First-principles data

GGA-PBEsol gives the band of the Si-Cl stretch of Cl bonded to Si (one mode per cell) at the reacting site before the step SiH2Cl* → SiH* + HCl(g) (at two bonded surface atoms (Ge-SiH2Cl and Ge-H)) on otherwise hydrogen-terminated Si(110) surface (1.3 nm² supercell) (remark: not checked against measurements; rough, from few k-points) an infrared band strength per cell, summed over the two in-plane axes of 32 km/mol.

GGA-PBEsol gives the band of the bend of OH bonded to Si (mixed with the motion of the slab's own bonds; Si-O stretch of OH bonded to Si; 2 modes per cell) at the reacting site before the step O-H* + Ru(EtCp)(dmpd) → O-Ru(EtCp)* + Hdmpd (dmpd = 2,4-dimethylpentadienyl) on OH-terminated α-cristobalite SiO2(101) with 4.9 single Si-OH groups per nm² (1.6 nm² supercell) (remark: not checked against measurements) an infrared intensity I⊥ (per cell, field perpendicular to the surface plane) of 11 km/mol.